| Compound | Case | Method | Remark | Result |
|---|---|---|---|---|
| gas-phase reaction [BaH2]2 → 2 BaH2 | - | a collision-limit estimate on r²SCAN-D4//PBE0-D3(BJ) | not checked against measurements | log10 of an upper bound on the high-pressure rate constant in s⁻¹ (200 °C) -7.4; log10 of an upper bound on the high-pressure rate constant in s⁻¹ (300 °C) -2.9; log10 of an upper bound on the high-pressure rate constant in s⁻¹ (400 °C) 0.3 |
| aqueous oxidation of the Si-H bond of SiH-H on an edge of a ten-atom cage cut from silicon and capped with H, as on a (100) face (a cluster model of silicon) by peracetic acid | microsolvated by 3 additional H2O, c(etchant) = 1 mol/L, oxidation in multiple steps | LC-ωPBE-D3(BJ)/SMD//B3LYP-D4 | this method missed its lab check; the change with temperature is unreliable | log10 of the Eyring rate per bond in s⁻¹ (80 °C, 1 mol/L of etchant) -11.7 |